compound & space group & method & computed band-gap energy [eV] \\
\hline
antifluorite K2Se & Fm-3m & DFT-LDA & 1.94 \\
SnSi2N4 & Imma & r²SCAN & 2.31 \\